Compound  Symmetry  System  Theory  Result
Ag2ZnSiS4  Pc  temperature: 300  HSE06  κph at room temperature along the most thermally conductive direction, from the BTE at the HSE06 level 0.86 W/(m·K); average isotopically pure lattice thermal conductivity at room temperature (BTE, HSE06) 0.83 W/(m·K); proportion of heat-carrying phonon scattering due to 4-phonon interactions at room temperature (Peierls-Boltzmann equation, HSE06 hybrid functional) 24.1 %; κ-weighted median phonon MFP (HSE06, BTE, 300 K) 46.3 nm; lattice thermal conductivity along the a axis at room temperature from the Boltzmann transport equation with HSE06 0.85 W/(m·K); κ_lat along the b axis at room temperature from the phonon Boltzmann equation in HSE06 0.79 W/(m·K)
Cd2 P4 Si1 Sn1  I-4  carriers: electrons  HSE06  smallest HSE06 direct gap between the first and second conduction bands near the band edge (up to 5 eV) 0.22 eV